DFT results

Q: What does derived from the RPA on the volume (on r2SCAN's orbitals) give for MnBe4Al [F-43m]?
A: The density calculated in the random-phase approximation is 3.44 g/cm3.